{"compound": "silylated SiO₂ (α-cristobalite, (101) face) with 2.4 –OSi(CH₃)₃ and 2.4 residual OH per nm²", "system": "O atom (in C7H6O; bonded to C, and to Si of the surface) of reacted benzaldehyde (turned into C8H9O (with CH3 from the slab, on Si)), surface coverage 0.61 nm⁻²", "method": "HSE06 ΔSCF on r2SCAN+rVV10 geometries", "remark": "its lab check passed, but had no case like this; one of several forms of this termination; other products may be lower", "O 1s BE (vs. E_vac of the adsorbate-free surface, one-point calibration to experiment) [eV]": 536.51, "O 1s BE shift from the substrate signal [eV]": -0.72}
{"compound": "a-Al₂O₃ functionalized with OH at 7.2 groups/nm²", "system": "surface O atom (bonded to H and 2 Al; donating an H bond to Cl; 2.4 Å below the adsorbate-free surface's top heavy atom) beside reacted SiMeCl3 (split into CH3Cl2Si (on O) and Cl (with no bond to the surface)), surface coverage 0.90 nm⁻²", "method": "HSE06 ΔSCF on r2SCAN+rVV10 geometries", "remark": "its lab check passed, but had no case like this; one small patch, and a learned potential made the glass; the surface is metastable, as it has a lower form; other products may be lower", "O 1s BE (vs. E_vac of the adsorbate-free surface, one-point calibration to experiment) [eV]": 538.08, "O 1s BE shift from the substrate signal [eV]": 2.09}
{"compound": "amorphous HfO2 with 6.7 OH per nm²", "system": "surface O atom (bonded to Hf, and to W of the adsorbate; 0.9 Å below the adsorbate-free surface's top heavy atom) beside intact adsorbed WF6, coverage 0.84 per nm²", "method": "PBEsol ΔSCF on r2SCAN+rVV10 geometries", "remark": "its lab check passed, but had no case like this; one small patch, and a learned potential made the glass; partly dissociated, with a bond stretched by over 18%; a bond of the surface opens", "O 1s BE (vs. E_vac of the adsorbate-free surface, one-point calibration to experiment) [eV]": 535.92, "O 1s BE shift from the substrate signal [eV]": 1.41}